Simulation summary

- KHBr2 (space group R-3m): TPSSh atomic volume 38.6 Å3/atom
- SnIn2Rh2 (space group P-3m1, #164), -3% biaxial strain parallel to (0001): BLYP atomic volume 21.1 Å3/atom
- ZrMgN2 (space group R-3m, #166), external pressure of 15 GPa: rSCAN atomic volume 10.6 Å3/atom
- TaWPt6 (space group P-6m2): mBEEF atomic volume 14.9 Å3/atom